DFT results

1. ordered In0.6Ga0.2Al0.2P in R3m, rhombohedral: r2SCAN electron effective mass 0.13 electron masses
2. YCo3B2 (yttrium cobalt boride) in P6/mmm, hexagonal, neutral vacancy on the Y sublattice (V_Y), 36-atom cell, chemical potentials of the pure elements: SCAN (remark: doubtful: it includes the strain energy of another functional's geometry) formation energy 4.39 eV
3. ScZnAlO4 (scandium zinc aluminum oxide) in R3m, rhombohedral, neutral vacancy on the O sublattice (V_O) (next to 3 Sc and 1 Zn), biaxial ε_∥ = -3%, (0001) plane in the ordered lattice's basis, cell size 28 atoms, μ_i at pure-element values: WC (remark: doubtful: it includes the strain energy of another functional's geometry) formation energy 5.93 eV
4. La2CdSnO6 (lanthanum cadmium tin oxide) in P2_1/c, monoclinic: PBE (remark: doubtful) hole mass (harmonic mean over directions) 1.046 m_e
5. RbPb2AsBr2 in P-6m2, (11-20) surface, 8.6 Å film: MACE-MPA-0 (machine-learned potential) surface energy 0.24 J/m²
6. MnZnS2 (manganese zinc sulfide) in P3m1, trigonal, (11-20)-oriented surface, t_film = 7.7 Å: r2SCAN (remark: not the ground state) mean distance to the nearest neighbour 2.307 Å, distance between the film's outermost nuclei 6.207 Å, shortest distance between two atoms 2.244 Å
7. (001)-oriented lanthanum orthoniobate surface in I4_1/a, tetragonal, t_film = 5.9 Å: PBE ionization energy 6.81 eV
8. CaSiGe in R3m, (11-20) surface, 11.7 Å film: r2SCAN+D3(BJ) work function 3.09 eV
9. antimony(III) sulfide in R-3m, rhombohedral, S-site As (As_S) (3-fold site), site fraction 1/21: LDA computed widest gap near the Fermi level 0.258 eV, computed gap between filled and empty levels 0.000 eV; vs measured: undoped Sb2S3 (antimonite, Pnma): band gap = 1.7 eV
10. ordered W0.5Mo0.5Ge0.75Si1.25 in Pm, monoclinic, neutral vacancy on the Ge sublattice (V_Ge) (next to 2 Ge, 1 Mo, 3 Si and 4 W), supercell size: 24 atoms: optB88-vdW density of states within about 0.4 eV of the Fermi level 0.399 states/eV per atom
11. (100)-oriented beta-InGaO3 surface, t_film = 6.4 Å: PBE ionization energy 6.84 eV
12. AlB3N2P2 in Cm: r2SCAN shortest distance between two atoms 1.577 Å
13. 3R-molybdenum(IV) selenide: PBE+D3(BJ) computed smallest direct gap 1.538 eV; vs measured: MoSe2 (2H, P63/mmc): smallest direct gap = 1.6 eV
14. Ca-Au-Pb compound Ca2Au2Pb in P4/mbm, tetragonal, (100)-oriented surface, t_film = 11.9 Å: r2SCAN (remark: doubtful: it includes the strain energy of another functional's geometry) surface energy 0.84 J/m²
15. stannic selenide, two-dimensional crystal: PBE+D3(BJ) electron affinity 5.28 eV
16. ScBiSb2Te6, neutral Te vacancy (site 3 of 6) in a sheet, 20-atom cell, from the pure elements: PBEsol formation energy 2.13 eV
17. Bi2Sb2SeTe5 in C2/m: PBEsol+D3 (remark: doubtful: it includes the strain energy of another functional's geometry) formation energy -0.17 eV per atom
18. kesterite Cu2ZnGeTe4, Zn-site Al (Al_Zn), site fraction 1/5: rev-vdW-DF2 (remark: doubtful) substitution energy 0.05 eV
19. ordered In0.5Ga0.5Se, two-dimensional crystal: PBEsol ionization energy 5.37 eV
20. Al3InSb3N in R3m, rhombohedral: rev-vdW-DF2 formation energy -0.14 eV per atom
21. (100)-oriented Al2BN3 surface in Cmc2_1, orthorhombic, t_film = 8.9 Å: PBE mean distance to the nearest neighbour 1.691 Å, distance between the film's outermost nuclei 7.149 Å, shortest distance between two atoms 1.588 Å
22. Nb5TeSeS2 in Cm, monoclinic: PBEsol volume 18.0 Å³ per atom
23. ordered LiZnAs0.5P0.5 in P-4m2, tetragonal: PET-OMAD-S (machine-learned potential) volume 16.0 Å³ per atom
24. Sb2SeTe2 in R3m, rhombohedral, two-dimensional crystal, 1 monolayer: PW91 electron effective mass 0.11 electron masses